Calculated properties

We ran PBE on SmZn₃ intermetallic [P6₃/mmc] and found that its formation energy is -0.32 eV per atom. When iron sesquioxide [C2/m] (element: Fe) is calculated with PBEsol+U+V (U and V by linear response), the largest moment of an atom by PBEsol+U+V is 3.85 μB.